Simulation summary

r²SCAN predicts that Zn$_5$Pd$_4$Sc in P4/mmm has a mean Bader basin volume V$_{Bader}$ of Sc of 12.2 Å³, a mean Bader basin volume V$_{Bader}$ of Pd of 17.1 Å³ and a mean Bader basin volume V$_{Bader}$ of Zn of 13.4 Å³.

r²SCAN predicts that MoFeB in Pnma has a mean Bader basin volume V$_{Bader}$ of Mo of 12.7 Å³, a mean Bader basin volume V$_{Bader}$ of Fe of 9.7 Å³ and a mean Bader basin volume V$_{Bader}$ of B of 9.1 Å³.

r²SCAN predicts that Ta$_5$TiC$_6$ in C2/m has a mean Bader basin volume V$_{Bader}$ of Ti of 8.0 Å³, a mean Bader basin volume V$_{Bader}$ of Ta of 10.7 Å³ and a mean Bader basin volume V$_{Bader}$ of C of 11.7 Å³.

r²SCAN predicts that ZrLi$_6$KO$_6$ in R-3m has a mean Bader basin volume V$_{Bader}$ of K of 18.0 Å³, a mean Bader basin volume V$_{Bader}$ of Li of 2.9 Å³, a mean Bader basin volume V$_{Bader}$ of Zr of 10.2 Å³ and a mean Bader basin volume V$_{Bader}$ of O of 16.8 Å³.